Simulation summary

r2SCAN and HSE06 predicts that IrZnF6 [P-31c, no. 163] has a band center of the strongest IR absorption of 521 cm⁻¹, an I_IR of the strongest band of 731 km/mol, an IR intensity summed over all modes of 2139 km/mol and a highest polar longitudinal optical phonon frequency of 650 cm⁻¹.
r2SCAN meta-GGA predicts that ScLaGe2O7 [C2, no. 5] (at 300 K) has a phonon frequency at 50% of cumulative κ_lat (grain size 100 nm) of 79 cm⁻¹ and a phonon frequency at 90% of cumulative κ_lat (grain size 100 nm) of 309 cm⁻¹.
r2SCAN with spin–orbit coupling gives magnesium boronitride (Mg3BN3) [P4/mmm, no. 123] (remark: The undoped crystal's own electrons and holes change the coefficient by 10 μV/K or more up to 10¹⁸ per cm³ at 600 K and up to 10¹⁹ at 900 K, and the second set's often at heavier doping and lower temperature too. Those values, of which some even have their sign reversed, hang on the gap, and on giving electrons and holes the same relaxation time. r2SCAN usually makes a gap too narrow. HSE06 gives these bands a gap of 1.26 eV) an undoped conductivity σ along lattice vector a divided by scattering time τ at 600 K of 0.027 ×10¹⁸ per Ω m s, an undoped conductivity σ along lattice vector a divided by scattering time τ at 900 K of 0.38 ×10¹⁸ per Ω m s, a conductivity-to-relaxation-time ratio (undoped, c direction, 600 K) of 0.0089 ×10¹⁸ per Ω m s and a conductivity-to-relaxation-time ratio (undoped, c direction, 900 K) of 0.12 ×10¹⁸ per Ω m s.
r2SCAN with spin–orbit coupling predicts that hole-type charge carriers in β-mercury diiodate has a Seebeck coefficient α for a doping density of 1e+18/cm³ at 900 K of 747 μV K⁻¹, a Seebeck coefficient α for a doping density of 1e+19/cm³ at 900 K of 549 μV K⁻¹, a Seebeck coefficient α for a doping density of 1e+20/cm³ at 900 K of 352 μV K⁻¹ and a Seebeck coefficient α for a doping density of 1e+21/cm³ at 900 K of 170 μV K⁻¹.
r2SCAN with spin–orbit coupling gives PdBa [Cmcm, no. 63] (remark: The undoped crystal's own electrons and holes change the coefficient by 10 μV/K or more up to 10²⁰ per cm³ at 300 K, up to 10²¹ at 600 K and up to 10²¹ at 900 K, and the second set's often at heavier doping and lower temperature too. Those values hang on the overlap, and on giving electrons and holes the same relaxation time) a thermopower S (undoped, T = 300 K) of 28 μV K⁻¹, a thermopower S (undoped, T = 600 K) of 21 μV K⁻¹ and a thermopower S (undoped, T = 900 K) of 6 μV K⁻¹.
r2SCAN+U and HSE06 predicts that FeLaSrO4 [I4mm, no. 107] has a largest thickness-shear coupling k² of 4.6 %, a maximum clamped-film piezoelectric constant e_31,f of 1.30 C/m² and a maximum energy harvesting figure of merit of 7.3 GPa.
r2SCAN meta-GGA predicts that Mg30CdZnO32 [P4/mmm] (at 300 K) has a κ_L of 21 W/mK, an isotope-pure lattice thermal conductivity (LTC) of 22 W/mK, a κ_lat (grain size 100 nm) of 9.5 W/mK, a thermal diffusivity α (lattice only) of 6.5 mm²/s, a C_V/V of 3.28 MJ/(m³ K) and a heat-capacity-weighted anharmonic linewidth-to-frequency ratio in percent of 0.95.
r2SCAN+U predicts that VCr2AlO6 [R3, no. 146] has a one-dimensional rms displacement of Al atoms at 0 K of 0.042 angstrom, a one-dimensional rms displacement of Cr atoms at 0 K of 0.035 angstrom, a one-dimensional rms displacement of V atoms at 0 K of 0.036 angstrom and a one-dimensional rms displacement of O atoms at 0 K of 0.049 angstrom.
r2SCAN+U predicts that K2NiF4-type CoLaSrO4 [I4mm, no. 107] (at 300 K) has a phonon frequency at 50% of cumulative κ_lat (grain size 100 nm) of 99 cm⁻¹ and a phonon frequency at 90% of cumulative κ_lat (grain size 100 nm) of 293 cm⁻¹.
r2SCAN meta-GGA predicts that FeAsP [P21/c, no. 14] (at 600 K) has a κ_lat (a axis) of 12 W/mK, a κ_ph ∥ b of 16 W/mK and a c-axis lattice thermal conductivity of 16 W/mK.
r2SCAN meta-GGA gives CuYSeS [P3m1, no. 156] a one-dimensional rms displacement of Y atoms at 0 K of 0.041 angstrom, a one-dimensional rms displacement of Cu atoms at 0 K of 0.053 angstrom, a one-dimensional rms displacement of Se atoms at 0 K of 0.041 angstrom and a one-dimensional rms displacement of S atoms at 0 K of 0.051 angstrom.
r2SCAN meta-GGA gives BiYO4 [P2/c, no. 13] a volume per atom of 13.2 Å3/atom.
r2SCAN with spin–orbit coupling gives electron carriers in calciotantite (Ta4CaO11) a Seebeck coefficient α for a doping density of 1e+18/cm³ at 900 K of -784 μV K⁻¹, a Seebeck coefficient α for a doping density of 1e+19/cm³ at 900 K of -586 μV K⁻¹, a Seebeck coefficient α for a doping density of 1e+20/cm³ at 900 K of -389 μV K⁻¹ and a Seebeck coefficient α for a doping density of 1e+21/cm³ at 900 K of -198 μV K⁻¹.
r2SCAN meta-GGA gives tribarium silicate (Ba3SiO5) [P-43m, no. 215] a largest thickness-shear coupling k² of 9.7 %, a maximum clamped-film piezoelectric constant e_31,f of 0.80 C/m² and a maximum energy harvesting figure of merit of 4.6 GPa.
r2SCAN+U and PBEsol+U gives W3KCl9 [P-31m, no. 162] a band center of the strongest IR absorption of 259 cm⁻¹, an I_IR of the strongest band of 318 km/mol, an IR intensity summed over all modes of 1103 km/mol and a highest polar longitudinal optical phonon frequency of 330 cm⁻¹.
r2SCAN meta-GGA predicts that CaAlSiN3 [P21] (at 600 K) has a κ_L of 9.9 W/mK, an isotope-pure lattice thermal conductivity (LTC) of 9.9 W/mK, a κ_lat (grain size 100 nm) of 5.9 W/mK, a thermal diffusivity α (lattice only) of 3.2 mm²/s, a C_V/V of 3.09 MJ/(m³ K) and a heat-capacity-weighted anharmonic linewidth-to-frequency ratio in percent of 1.8.
r2SCAN meta-GGA gives cesium vanadium trioxide (CsVO3) [Pbcm, no. 57] a formation energy per atom of -2.56 eV per atom.
HSE06 with spin–orbit coupling predicts that electron carriers in hafnium(IV) selenide (HfSe2) [R-3m, no. 166] has a Seebeck coefficient α for a doping density of 1e+18/cm³ at room temperature of -528 μV K⁻¹, a Seebeck coefficient α for a doping density of 1e+19/cm³ at room temperature of -331 μV K⁻¹, a Seebeck coefficient α for a doping density of 1e+20/cm³ at room temperature of -150 μV K⁻¹ and a Seebeck coefficient α for a doping density of 1e+21/cm³ at room temperature of -41 μV K⁻¹.
r2SCAN+U predicts that Ta2TiO6 [P42/mnm, no. 136] (at 600 K) has a phonon frequency at 50% of cumulative κ_lat (grain size 100 nm) of 88 cm⁻¹ and a phonon frequency at 90% of cumulative κ_lat (grain size 100 nm) of 273 cm⁻¹.
r2SCAN with spin–orbit coupling predicts that AgCu2AsS4 [I-42m] (remark: The undoped crystal's own electrons and holes change the coefficient by 10 μV/K or more up to 10¹⁹ per cm³ at 600 K and up to 10²⁰ at 900 K, and the second set's often at heavier doping and lower temperature too. Those values hang on the gap, and on giving electrons and holes the same relaxation time. r2SCAN usually makes a gap too narrow. HSE06 gives these bands a gap of 1.21 eV) has an intrinsic σ/τ at room temperature of 0.00045 ×10¹⁸ per Ω m s, an intrinsic σ/τ at 600 K of 0.076 ×10¹⁸ per Ω m s and an intrinsic σ/τ at 900 K of 0.62 ×10¹⁸ per Ω m s.
r2SCAN with spin–orbit coupling predicts that Bi4Ba8H2O [I4/mmm, no. 139] (remark: The undoped crystal's own electrons and holes change the coefficient by 10 μV/K or more up to 10¹⁸ per cm³ at 600 K and up to 10¹⁹ at 900 K, and the second set's often at heavier doping and lower temperature too. Those values hang on the gap, and on giving electrons and holes the same relaxation time. r2SCAN usually makes a gap too narrow. HSE06 gives these bands a gap of 0.47 eV) has an intrinsic carrier concentration at room temperature of 4.7e+15 cm⁻³, an intrinsic carrier concentration at 600 K of 5.9e+17 cm⁻³ and an intrinsic carrier concentration at 900 K of 4.5e+18 cm⁻³.
HSE06 with spin–orbit coupling predicts that electron carriers in monoclinic yttrium oxytungstate (remark: The electrons are so heavy that they may hop rather than move in bands, which the calculation assumes) has a Seebeck coefficient α for a doping density of 1e+18/cm³ at 600 K of -804 μV K⁻¹, a Seebeck coefficient α for a doping density of 1e+19/cm³ at 600 K of -606 μV K⁻¹, a Seebeck coefficient α for a doping density of 1e+20/cm³ at 600 K of -408 μV K⁻¹ and a Seebeck coefficient α for a doping density of 1e+21/cm³ at 600 K of -207 μV K⁻¹.
r2SCAN+rVV10 and r2SCAN gives PdKPS4 [P42/mnm, no. 136] a band center of the strongest IR absorption of 582 cm⁻¹, an I_IR of the strongest band of 864 km/mol, an IR intensity summed over all modes of 1649 km/mol and a highest polar longitudinal optical phonon frequency of 605 cm⁻¹.
r2SCAN+U predicts that double perovskite barium nickel tungstate has an average phonon frequency of the Ba atoms of 114 cm⁻¹, an average phonon frequency of the Ni atoms of 199 cm⁻¹, an average phonon frequency of the W atoms of 198 cm⁻¹ and an average phonon frequency of the O atoms of 417 cm⁻¹.
r2SCAN+rVV10 predicts that Al2Se2S [I41md, no. 109] has a vibrational Helmholtz energy A_vib at 50 K of 42 meV atom⁻¹, a vibrational Helmholtz energy A_vib at 100 K of 39 meV atom⁻¹, a vibrational Helmholtz energy A_vib at 200 K of 22 meV atom⁻¹, a vibrational Helmholtz energy A_vib at 298 K of -4 meV atom⁻¹, a vibrational Helmholtz energy A_vib at 600 K of -126 meV atom⁻¹ and a vibrational Helmholtz energy A_vib at 1000 K of -344 meV atom⁻¹.
r2SCAN+rVV10 predicts that Ag2AsPSe4 [P1, no. 1] (remark: without LO-TO splitting) has a maximum zone-center phonon frequency (no LO-TO splitting) of 376 cm⁻¹.
r2SCAN+rVV10 gives SnInAgTe4 [I-4, no. 82] an rms thermal displacement of Te atoms parallel to c at 298 K of 0.131 angstrom and a root mean square atomic displacement (Te, ⊥ c, 298 K) of 0.130 angstrom.
r2SCAN meta-GGA predicts that CuGeSiP3 [Cm, no. 8] (at 600 K) has a κ_lat (a axis) of 12 W/mK, a κ_ph ∥ b of 15 W/mK and a c-axis lattice thermal conductivity of 10 W/mK.
r2SCAN meta-GGA predicts that D022 NbAl3 [I4/mmm] has a one-dimensional rms displacement of Nb atoms at 298 K of 0.051 angstrom and a one-dimensional rms displacement of Al atoms at 298 K of 0.072 angstrom.
HSE06 with spin–orbit coupling gives stannous telluride (SnTe) [Pnma, no. 62] a conductivity-to-relaxation-time ratio (undoped, c direction, 300 K) of 0.0014 ×10¹⁸ per Ω m s, a conductivity-to-relaxation-time ratio (undoped, c direction, 600 K) of 0.12 ×10¹⁸ per Ω m s and a conductivity-to-relaxation-time ratio (undoped, c direction, 900 K) of 0.64 ×10¹⁸ per Ω m s.
r2SCAN with spin–orbit coupling predicts that MoWSe4 [P-3m1, no. 164] (remark: The undoped crystal's own electrons and holes change the coefficient by 10 μV/K or more up to 10¹⁸ per cm³ at 900 K, and the second set's often at heavier doping and lower temperature too. Those values hang on the gap, and on giving electrons and holes the same relaxation time. r2SCAN usually makes a gap too narrow. HSE06 gives these bands a gap of 1.31 eV) has an intrinsic σ/τ at 600 K of 0.00073 ×10¹⁸ per Ω m s and an intrinsic σ/τ at 900 K of 0.029 ×10¹⁸ per Ω m s.
HSE06 hybrid DFT predicts that V 2p3/2 core-level photoemission in tetragonal lanthanum orthovanadate has an E_B measured from E_VBM of 513.87 eV.